First-principles data

Compound & System & Functional & Remark & Result \\
\hline
non-crystalline In-Ga oxide of metal composition In:Ga = 2:1 & In atom (bonded to 5 O; to 6 O without the defect; 3.65 Å from the defect) at an O vacancy holding one H (charge +1; as H on metal; the missing O was bonded to 2 In and 2 Ga; nearest metals Ga at 1.8 Å, Ga at 2.6 Å, In at 2.7 Å, Ga at 3.5 Å and Ga at 3.5 Å) & HSE06 on r²SCAN geometries & such values missed their lab check, which had only other elements; a learned potential made the glass; includes a lasting rearrangement of the glass & ¹¹⁵In quadrupole coupling C_Q (eQV_zz/h) -293 MHz \\
non-crystalline In-Zn oxide of metal composition In:Zn = 2:1 & In atom (bonded to 6 O; 3.61 Å from the defect) at an O vacancy (charge +2; the missing O was bonded to 3 In; nearest metals In at 2.3 Å, In at 2.7 Å, In at 2.8 Å, Zn at 2.9 Å and Zn at 3.0 Å) & LAK on r²SCAN geometries & such values missed their lab check, which had only other elements; a learned potential made the glass; includes a lasting rearrangement of the glass & ¹¹⁵In quadrupole coupling C_Q (eQV_zz/h) 292 MHz \\
non-crystalline In-Ga oxide of metal composition In:Ga = 3:1 & In atom (bonded to 6 O; 3.27 Å from the defect) at interstitial H (charge -1; as H on metal; nearest metals In at 1.9 Å, In at 2.0 Å, Ga at 2.7 Å, In at 3.2 Å and In at 3.2 Å) & DFT (r2SCAN) & such values missed their lab check, which had only other elements; a learned potential made the glass; usually not the lowest form at this charge; includes a lasting rearrangement of the glass; the sign means little, as η is near 1 & ¹¹⁵In quadrupole coupling C_Q (eQV_zz/h) -281 MHz; electric field gradient asymmetry parameter 0.94 \\
amorphous InGaZnO_x (In/Ga/Zn molar ratio 4/1/1) & In atom (bonded to 6 O at 2.08 to 2.35 Å), pristine, quenched model 5 & HSE06 on r²SCAN geometries & such values missed their lab check, which had only other elements; a learned potential made the glass & ¹¹⁵In quadrupole coupling C_Q (eQV_zz/h) 142 MHz \\
In₂O₃ in the amorphous phase & In atom (bonded to 6 O at 2.04 to 2.41 Å), pristine, quenched model 5 & HSE06 on r²SCAN geometries & such values missed their lab check, which had only other elements; a learned potential made the glass & ¹¹⁵In quadrupole coupling C_Q (eQV_zz/h) -275 MHz \\
amorphous In-Zn oxide (In:Zn = 5:1) & In atom (bonded to 6 O; 2.69 Å from the defect) at interstitial H (charge +1; as a hydroxyl; nearest metals In at 2.7 Å, Zn at 2.7 Å, In at 2.8 Å, In at 2.9 Å and In at 3.2 Å) & HSE06 on r²SCAN geometries & such values missed their lab check, which had only other elements; a learned potential made the glass; includes a lasting rearrangement of the glass & ¹¹⁵In quadrupole coupling C_Q (eQV_zz/h) -187 MHz \\
non-crystalline In-Ga oxide of metal composition In:Ga = 1:1 & In atom (bonded to 6 O; 3.84 Å from the defect) at an O vacancy holding one H (charge +1; as H on metal; the missing O was bonded to 3 In and 1 Ga; nearest metals Ga at 1.9 Å, In at 2.3 Å, In at 2.6 Å, In at 2.7 Å and Ga at 3.6 Å) & LAK on r²SCAN geometries & such values missed their lab check, which had only other elements; a learned potential made the glass & ¹¹⁵In quadrupole coupling C_Q (eQV_zz/h) 217 MHz \\